First-principles data

LAK + defect scattering theory gives an oxygen interstitial paired with a vacancy on the silicon sublattice (O$_{\mathrm{i}}$–V$_{\mathrm{Si}}$) in YSi (Cmcm, #63) (remark: not checked against measurements) an isotropic average of the dilute-limit defect resistivity per at.% of 83.7 μΩ cm per at.%. LAK + defect scattering theory predicts that interstitial H next to a vacancy of Al in Al (Fm-3m) has a specific residual resistivity (dilute limit) of 2.30 μΩ cm per at.%.